First-principles data

Calculations on the reaction Hf(NH2)* + F* + NH3(g) → Hf(NH2)2* + HF(g) at a top Hf atom (originally bonded to 6 F; already out on the surface, 6.3 Å from its lattice site) on fluorinated m-HfO2(-111) with 18.3 F/nm² (for a reconstructed variant of the surface, lateral cell area 1.31 nm²) with r²SCAN+rVV10 (remark: not checked against measurements; the surface has many rebuilt forms, and lower ones may exist; the surface is metastable, as it has a lower form) yield a reaction energy of the ligand's uptake of 0.73 eV.